{"compound": "zinc mercury oxide (Zn2HgO3)", "space_group": "C2/m", "method": "MACE-MPA-0 (machine-learned potential)", "lowest optical phonon frequency at Γ (imaginary shown as negative) [cm-1]": -188.4}